Ca5Sn2Sb (I4/mcm), neutral tin on the calcium site (9-fold site), 32-atom host supercell
functional: HSE
density of states N(E) averaged over approximately EF ± 0.4 eV: 0.245 states/eV per atom

MnCo2Sn (Fm-3m), Cd substituting for Sn, 25% Cd
functional: optB86b-vdW
density of states N(E) averaged over approximately EF ± 0.4 eV: 0.652 states/eV per atom
spin polarisation in the vicinity of the Fermi level: 35.49 %
net spin magnetic moment per cell: 18.42 μB
maximum local spin moment: 3.040 μB

NiCo2Ge2 (P-6m2), palladium-on-nickel substitution, 1 out of 6
functional: r²SCAN
remark: not the ground state
density of states N(E) averaged over approximately EF ± 0.4 eV: 0.678 states/eV per atom
spin polarisation in the vicinity of the Fermi level: -44.98 %
net spin magnetic moment per cell: 15.59 μB
maximum local spin moment: 1.425 μB

Ga3Al2P3Sb2 (R3m), selenium-on-antimony substitution (next to 4 Ga), 1 out of 8
functional: r²SCAN
density of states N(E) averaged over approximately EF ± 0.4 eV: 0.160 states/eV per atom

TiWCoNi (Pmmm)
functional: optPBE-vdW
density of states N(E) averaged over approximately EF ± 0.4 eV: 1.068 states/eV per atom

ZrTiMo2Si4 (Pmm2), hafnium-on-zirconium substitution, 1 out of 4
functional: HSE
density of states N(E) averaged over approximately EF ± 0.4 eV: 0.394 states/eV per atom

Au2Cu2Sn (P4/mbm), aluminum-on-tin substitution, 1 out of 6
functional: SOGGA
density of states N(E) averaged over approximately EF ± 0.4 eV: 0.281 states/eV per atom

Ca2Ni4Al3Ga (C222)
functional: r2SCAN-L
density of states N(E) averaged over approximately EF ± 0.4 eV: 0.573 states/eV per atom

HfZrVS6 (R3), neutral Hf interstitial, 36-atom cell
functional: r²SCAN
density of states N(E) averaged over approximately EF ± 0.4 eV: 0.172 states/eV per atom
spin polarisation in the vicinity of the Fermi level: 96.95 %
net spin magnetic moment per cell: 8 μB
maximum local spin moment: 1.751 μB

Sr2AuZn3 (Fmmm), neutral interstitial gold, 36-atom host supercell
functional: HSE
density of states N(E) averaged over approximately EF ± 0.4 eV: 0.526 states/eV per atom

BaSr2Pd (Cmcm)
functional: r²SCAN
density of states N(E) averaged over approximately EF ± 0.4 eV: 0.717 states/eV per atom

MgMo2Si2 (P4/mbm)
functional: r2SCAN-L
density of states N(E) averaged over approximately EF ± 0.4 eV: 0.222 states/eV per atom

Sc9ZrAl2 (P4/mmm), cadmium-on-aluminum substitution, 1 out of 4
functional: BEEF-vdW
density of states N(E) averaged over approximately EF ± 0.4 eV: 1.364 states/eV per atom

FeCoP4 (P2/m), C substituting for P (next to 2 Co, 1 Fe and 1 P), 1 in 16
functional: GGA-PBEsol
density of states N(E) averaged over approximately EF ± 0.4 eV: 0.326 states/eV per atom
spin polarisation in the vicinity of the Fermi level: -4.09 %
net spin magnetic moment per cell: 0.471 μB
maximum local spin moment: 0.146 μB

Ir4Ag2Rh (Cmcm)
functional: LDA
density of states N(E) averaged over approximately EF ± 0.4 eV: 1.066 states/eV per atom

MgLaPt2Al2 (P-3m1)
functional: GGA-PBEsol
density of states N(E) averaged over approximately EF ± 0.4 eV: 0.582 states/eV per atom

CuNi3Al6 (Amm2)
functional: HSE
density of states N(E) averaged over approximately EF ± 0.4 eV: 0.159 states/eV per atom

ScPtGa (Pnma)
functional: HSE
density of states N(E) averaged over approximately EF ± 0.4 eV: 0.351 states/eV per atom

Sr3PtSn3 (P-1), lanthanum-on-strontium substitution (15-fold site), 1 out of 12
functional: r2SCAN+SOC
remark: doubtful: the average over energy may be far from the value at the Fermi level itself, and can even change the other way
density of states N(E) averaged over approximately EF ± 0.4 eV: 0.388 states/eV per atom

Sc4SnBiN2 (P-6m2), carbon-on-nitrogen substitution, 1 out of 8
functional: r²SCAN
density of states N(E) averaged over approximately EF ± 0.4 eV: 0.426 states/eV per atom

YZn2Al2 (I4/mmm)
functional: GGA-PBEsol
density of states N(E) averaged over approximately EF ± 0.4 eV: 0.279 states/eV per atom

In3S4 (Fd-3m)
functional: GGA-PBEsol
density of states N(E) averaged over approximately EF ± 0.4 eV: 0.327 states/eV per atom
Hill shear modulus: 9.24 GPa
aggregate Young's modulus Y (VRH): 26.42 GPa
C11: 67.83 GPa
C12: 58.94 GPa
C44: 15.02 GPa

Cu2CoTi3S8 (R-3m), bromine-on-sulfur substitution (next to 1 Cu and 3 Ti), 1 out of 16
functional: GGA-PBEsol
density of states N(E) averaged over approximately EF ± 0.4 eV: 0.419 states/eV per atom
spin polarisation in the vicinity of the Fermi level: 4.13 %
net spin magnetic moment per cell: 2.079 μB
maximum local spin moment: 1.464 μB

YIn3Te4 (R-3m)
functional: TM
density of states N(E) averaged over approximately EF ± 0.4 eV: 0.307 states/eV per atom

Pt4Ag5 (I4/mmm)
functional: r²SCAN
density of states N(E) averaged over approximately EF ± 0.4 eV: 0.628 states/eV per atom

Sc3Ru3Ge2Si (P-62m), neutral hydrogen interstitial, 27-atom host supercell
functional: HSE
density of states N(E) averaged over approximately EF ± 0.4 eV: 0.215 states/eV per atom

A15 Ta3Au (Pm-3n), Hf substituting for Ta, 1 in 24
functional: r2SCAN+SOC
remark: doubtful: the average over energy may be far from the value at the Fermi level itself, and can even change the other way
density of states N(E) averaged over approximately EF ± 0.4 eV: 0.997 states/eV per atom

alpha-TiAu, bismuth-on-gold substitution, 1 out of 16
functional: GGA-PBEsol
remark: doubtful: the average over energy may be far from the value at the Fermi level itself, and can even change the other way
density of states N(E) averaged over approximately EF ± 0.4 eV: 0.602 states/eV per atom

La4Co2Sn5 (C2/m)
functional: GGA-PBEsol
density of states N(E) averaged over approximately EF ± 0.4 eV: 0.791 states/eV per atom

NiAs-type SnCu (P6_3/mmc), arsenic-on-copper substitution, 1 out of 16
functional: optB88-vdW
density of states N(E) averaged over approximately EF ± 0.4 eV: 0.353 states/eV per atom

Si2C (I-4m2)
functional: HSE
density of states N(E) averaged over approximately EF ± 0.4 eV: 0.058 states/eV per atom

L11 PtCu (R-3m)
functional: GGA-PBEsol
density of states N(E) averaged over approximately EF ± 0.4 eV: 0.534 states/eV per atom